crystal; space group; system; functional; remark; result
rhombohedral CaCN₂; No. 166; uniaxially strained by +2.4% along [112̄0], zero transverse strain; HSE06@PBE; -; computed bandgap energy 4.63 eV
Mo2SeS3; -; sheet; PW91; doubtful; directionally averaged hole effective mass (harmonic mean) 0.444 m_e
cubic Tl₃RuF₆; No. 225; -; LDA; -; "density of electronic states g(E) within roughly 0.2 eV on either side of the Fermi level 0.747 states/eV per atom; DOS spin polarization near EF -99.93 %; maximum atom-resolved spin moment 0.624 μB"
ferruccite (NaBF₄); No. 63; -; PBE; -; computed bandgap energy 7.83 eV